Q: What does r²SCAN shifted to the HSE06 gap give for BaAg2HfF8 (P2/m, No. 10)?
A: The 589 nm refractive index for polarization 42° off the c-axis is 1.56, the RI at 589 nm (along b) is 1.59 and the index of refraction at 589 nm along a principal axis tilted 48° from a is 1.60.

Q: What does r²SCAN shifted to the HSE06 gap give for BaSr2(PO4)2 (R-3m, No. 166)?
A: The refractive index perpendicular to the c axis at 589 nm is 1.73 and the refractive index along the c axis at 589 nm is 1.74.

Task: estimate the r²SCAN shifted to the HSE06 gap result for KNaTlF5 (C2/c, No. 15).
Answer: 589 nm refractive index for polarization 5° off the c-axis 1.44, RI at 589 nm (along b) 1.46 and RI at 589 nm (almost normal to the bc plane) 1.47

Q: What does r²SCAN+U shifted to the HSE06 gap give for CrVWO6 (P-31c, No. 163)?
A: The refractive index perpendicular to the c axis at 589 nm is 2.60 and the refractive index along the c axis at 589 nm is 2.50.

Task: estimate the r²SCAN+rVV10 shifted to the HSE06 gap result for CsKLiBr3 (Cmcm, No. 63).
Answer: refractive index along the a axis at 589 nm 1.67, RI at 589 nm (along b) 1.66 and refractive index along the c axis at 589 nm 1.66

Task: estimate the r²SCAN+rVV10 shifted to the HSE06 gap result for CsCuS4 (P-1, No. 2).
Answer: refractive index at 589 nm for light polarized at 35° to b 2.11, 589 nm refractive index for polarization 32° off the c-axis 2.54 and index of refraction at 589 nm along a principal axis tilted 19° from a 2.68

Task: estimate the r²SCAN shifted to the HSE06 gap result for NaYSi2O6 (C2/c).
Answer: index of refraction at 589 nm almost perpendicular to the ab-plane 1.66, index of refraction at 589 nm along a principal axis tilted 3° from a 1.67 and RI at 589 nm (along b) 1.68

Q: What does r²SCAN+U shifted to the HSE06 gap give for Ce2Te4O11 (C2/c, No. 15)?
A: The 589 nm refractive index for polarization 46° off the c-axis is 1.94, the RI at 589 nm (along b) is 2.07 and the index of refraction at 589 nm along a principal axis tilted 31° from a is 2.15.

Task: estimate the r²SCAN+U shifted to the HSE06 gap result for KBaMoF6 (P-31c, No. 163).
Answer: refractive index perpendicular to the c axis at 589 nm 1.56 and refractive index along the c axis at 589 nm 1.53

Q: What does r²SCAN+rVV10 shifted to the HSE06 gap give for C14H17N3O2 (P-1, No. 2)?
A: The refractive index at 589 nm for light polarized at 29° to b is 1.52, the 589 nm refractive index for polarization 35° off the c-axis is 1.82 and the index of refraction at 589 nm along a principal axis tilted 57° from a is 2.02.

Task: estimate the r²SCAN+rVV10 shifted to the HSE06 gap result for C11H7Co2N3O7 (P-1, No. 2).
Answer: index of refraction at 589 nm along a principal axis tilted 14° from a 1.62, refractive index at 589 nm for light polarized at 31° to b 1.85 and 589 nm refractive index for polarization 38° off the c-axis 1.89

Task: estimate the r²SCAN shifted to the HSE06 gap result for La6CoSn2S14 (P3, No. 143).
Answer: refractive index perpendicular to the c axis at 589 nm 2.48 and refractive index along the c axis at 589 nm 2.47

Q: What does r²SCAN+rVV10 shifted to the HSE06 gap give for C14H6N2O4 (P-1, No. 2)?
A: The 589 nm refractive index for polarization 44° off the c-axis is 1.56, the refractive index at 589 nm for light polarized at 43° to b is 2.47 and the index of refraction at 589 nm along a principal axis tilted 45° from a is 2.67.

Q: What does r²SCAN shifted to the HSE06 gap give for boron subarsenide (B6As)?
A: The refractive index perpendicular to the c axis at 589 nm is 2.75 and the refractive index along the c axis at 589 nm is 2.85.

Task: estimate the r²SCAN+rVV10 shifted to the HSE06 gap result for Na2HgCdBr6 (R3, No. 146).
Answer: refractive index perpendicular to the c axis at 589 nm 2.13 and refractive index along the c axis at 589 nm 2.14

Q: What does r²SCAN+rVV10 shifted to the HSE06 gap give for C18H22Cl4N10O3Re2 (C2/m, No. 12)?
A: The index of refraction at 589 nm along a principal axis tilted 40° from a is 1.78, the RI at 589 nm (along b) is 1.81 and the 589 nm refractive index for polarization 34° off the c-axis is 1.89.

Q: What does r²SCAN shifted to the HSE06 gap give for Be2(BO3)Br (R-3c, No. 167)?
A: The refractive index perpendicular to the c axis at 589 nm is 1.64 and the refractive index along the c axis at 589 nm is 1.71.

Q: What does r²SCAN shifted to the HSE06 gap give for Bi5Ru2O12 (C2/m, No. 12)?
A: The 589 nm refractive index for polarization 20° off the c-axis is 2.78, the index of refraction at 589 nm along a principal axis tilted 34° from a is 3.91 and the refractive index at 589 nm for light polarized at 16° to b is 4.37.

Q: What does r²SCAN shifted to the HSE06 gap give for IrAsS (Pmn21, No. 31)?
A: The refractive index along the a axis at 589 nm is 3.93, the RI at 589 nm (along b) is 4.07 and the refractive index along the c axis at 589 nm is 3.99.

Q: What does r²SCAN+rVV10 shifted to the HSE06 gap give for Na3LaY2Se6 (C2/m, No. 12)?
A: The refractive index n for 589 nm light polarised normal to (001) is 2.39, the RI at 589 nm (along b) is 2.55 and the refractive index along the a axis at 589 nm is 2.55.

Q: What does r²SCAN shifted to the HSE06 gap give for NaLi2AuO2 (Pnnm, No. 58)?
A: The refractive index along the a axis at 589 nm is 2.07, the RI at 589 nm (along b) is 2.13 and the refractive index along the c axis at 589 nm is 2.25.

Task: estimate the r²SCAN shifted to the HSE06 gap result for Mg2TeS4 (Fdd2, No. 43).
Answer: refractive index along the a axis at 589 nm 4.46, RI at 589 nm (along b) 4.62 and refractive index along the c axis at 589 nm 3.33

Q: What does r²SCAN shifted to the HSE06 gap give for Cu3TeS3F (R3m, No. 160)?
A: The refractive index perpendicular to the c axis at 589 nm is 4.24 and the refractive index along the c axis at 589 nm is 2.88.

Q: What does r²SCAN+rVV10 shifted to the HSE06 gap give for Tl2SmHoS4 (P2/m, No. 10)?
A: The RI at 589 nm (along b) is 2.74, the refractive index along the a axis at 589 nm is 2.74 and the refractive index n for 589 nm light polarised normal to (001) is 2.82.